First-principles data

| formula | space group | system | method | remark | result |
|---|---|---|---|---|---|
| Ba5O4 | I4/m, no. 87 | - | r2SCAN | - | density of states within about 0.2 eV of the Fermi level 0.330 states/eV per atom |
| Ba6CaMg | I4/mmm, no. 139 | - | HSE06 | - | density of states within about 0.2 eV of the Fermi level 1.144 states/eV per atom |
| Ta3Mo(010) slab | P2_1/m, no. 11 | t_film = 4.6 Å | HSE06 | - | density of states within about 0.2 eV of the Fermi level 0.861 states/eV per atom |
| Co2Cu5(100) slab | C2/m, no. 12 | t_film = 8.2 Å | r2SCAN | - | density of states within about 0.2 eV of the Fermi level 0.539 states/eV per atom; spin polarisation near the Fermi level -45.81 %; largest spin moment on one atom 2.003 μB |
| U2N3 | P-3m1 | - | r2SCAN | - | density of states within about 0.2 eV of the Fermi level 0.436 states/eV per atom; spin polarisation near the Fermi level 99.89 %; largest spin moment on one atom 1.572 μB |
| Ti2TaRu6Al3(10-10) slab | P-3m1, no. 164 | t_film = 7.4 Å | PBEsol | - | density of states within about 0.2 eV of the Fermi level 0.742 states/eV per atom |
| Sr4AuGa | P4/mmm, no. 123 | - | r2SCAN | - | density of states within about 0.2 eV of the Fermi level 0.872 states/eV per atom |
| Ni3Cu5In4 | P-3m1 | (10-10) surface, 11.1 Å film | r2SCAN | - | density of states within about 0.2 eV of the Fermi level 0.486 states/eV per atom |
| Ni3Sb | I4/mmm | (100) surface, 9.2 Å film | HISS | - | density of states within about 0.2 eV of the Fermi level 0.490 states/eV per atom |
| ScZr8(10-10) slab | P6/mmm, no. 191 | t_film = 22.3 Å | r2SCAN+SOC | - | density of states within about 0.2 eV of the Fermi level 0.943 states/eV per atom |
| Ti6In2N(111) slab | Fm-3m, no. 225 | t_film = 9.5 Å | r2SCAN+SOC | - | density of states within about 0.2 eV of the Fermi level 1.196 states/eV per atom |
| TaPtCuZn | F-43m, no. 216 | - | HSE06 | - | density of states within about 0.2 eV of the Fermi level 0.165 states/eV per atom; mean Fermi velocity 2.917 10⁵ m/s |
| AgAl3 | P4/nmm | (110) surface, 10.2 Å film | r2SCAN | - | density of states within about 0.2 eV of the Fermi level 0.430 states/eV per atom |
| ScNiP(001) slab | Pnma, no. 62 | t_film = 7.0 Å | HSE06 | - | density of states within about 0.2 eV of the Fermi level 0.369 states/eV per atom |
| Ta6Al7(10-11) slab | R-3m, no. 166 | t_film = 13.1 Å | PBEsol | - | density of states within about 0.2 eV of the Fermi level 0.641 states/eV per atom |
| RhPt2Bi4(001) slab | C2/m, no. 12 | t_film = 6.1 Å | r2SCAN | doubtful | density of states within about 0.2 eV of the Fermi level 0.647 states/eV per atom |